DFT results

GaMe3 adsorbed on dried amorphous SiO2, with strained, exposed Si and 1.4 free OH per nm², coverage 0.69 per nm², intact
functional: ωB97M-V//r²SCAN+rVV10
remark: the same calculation in r2SCAN+rVV10 missed its lab check; one small patch, and a learned potential made the glass; the surface is metastable, as it has a lower form; at best metastable, as a reacted form is lower in r2SCAN+rVV10
energy of adsorption, negative when adsorption is favorable: -0.76 eV